crystal  system  functional  remark  result
vitreous As₂Se₃  reaction As-Se + NH3 → As-NH2 + H-Se of one molecule with one As-Se bond, one bond chosen as representative, 2.5 Å long, coordination 3 Se at the attacked As and 2 As at the leaving Se, angle at that Se 88°  transition-state theory on r²SCAN+rVV10  not checked against measurements; a learned potential made the glass; the attacked bond doesn't fully break; no tunnelling or back reaction  log₁₀ A (pre-exponential factor A in s⁻¹, with zero-point correction, 25 °C) 15.0; log10 rate coefficient (s⁻¹, molecule already at the bond, 400 °C) 4.1; log₁₀ k_eff (effective rate per bond in s⁻¹, equilibrium with 1 bar gas, 400 °C) -3.9; log₁₀ A (pre-exponential factor A in s⁻¹, with zero-point correction, 400 °C) 13.4; log10 rate coefficient (s⁻¹, molecule already at the bond, 900 °C) 7.6; log₁₀ k_eff (effective rate per bond in s⁻¹, equilibrium with 1 bar gas, 900 °C) 0.1
amorphous SiC:H with a hydrogen content of 42 at.% (simulation cell Si₄₀C₄₄H₆₀)  reaction Si-C + CH3OH → Si-OCH3 + H-C of one molecule with one Si-C bond, at one typical 1.89 Å bond of the attacked SiC4 unit, leaving-group C attached to 2 H and 2 Si, its other bonds at 105°, 107° and 115° to this one  transition-state theory on r²SCAN+rVV10  not checked against measurements; the glass is a bond-switching model; the highest of 2 saddles; rough, as the saddle's unstable mode wasn't resolved; a higher saddle may lie on the way; no tunnelling or back reaction  log₁₀ A (pre-exponential factor A in s⁻¹, with zero-point correction, 900 °C) 12.0
vitreous Hf₂Si₂O₅N₂  reaction Si-O + NH3 → Si-NH2 + H-O of one molecule with one Si-O bond, at one 1.61 Å bond picked for a low product, with the attacked Si bonded to 3 O and 1 N, and the leaving O to 1 Si and 1 Hf at an angle of 97° to the bond  transition-state theory on r²SCAN+rVV10  not checked against measurements; a learned potential made the glass; other bonds change too; the highest of 2 saddles; includes the molecule's move from another atom, where it may react more easily; no tunnelling or back reaction  log₁₀ A (pre-exponential factor A in s⁻¹, with zero-point correction, 25 °C) 15.8; log₁₀ A (pre-exponential factor A in s⁻¹, with zero-point correction, 400 °C) 14.6; log₁₀ A (pre-exponential factor A in s⁻¹, with zero-point correction, 900 °C) 14.3
amorphous GeSe  reaction Ge-Se + CH3OH → Ge-OCH3 + H-Se of one molecule with one Ge-Se bond, at one 2.58 Å bond picked as typical, with the attacked Ge bonded to 2 Se and 1 Ge, and the leaving Se to 3 Ge at angles of 92° and 93° to the bond  transition-state theory on r²SCAN+rVV10  not checked against measurements; a learned potential made the glass; other bonds change too; no tunnelling or back reaction  log₁₀ A (pre-exponential factor A in s⁻¹, with zero-point correction, 25 °C) 14.3; log10 rate coefficient (s⁻¹, molecule already at the bond, 400 °C) -1.6; log₁₀ A (pre-exponential factor A in s⁻¹, with zero-point correction, 400 °C) 12.9; log10 rate coefficient (s⁻¹, molecule already at the bond, 900 °C) 4.2; log₁₀ A (pre-exponential factor A in s⁻¹, with zero-point correction, 900 °C) 12.5